DFT results

r2SCAN+rVV10 predicts that Mn_6/h-BN monolayer (lowest heaped or upright form) has a min. d(Mn–Mn), intracluster of 2.51 angstrom, a minimum distance to surface N atoms of 2.19 angstrom, a Σq_Bader over the cluster atoms of 0.64 e, a μ$_{spin}$(cluster), Hirshfeld of 2.3 Bohr magnetons and a cluster adhesion energy referenced to the unrelaxed gas-phase cluster in its supported shape (positive means bound) of 1.61 eV.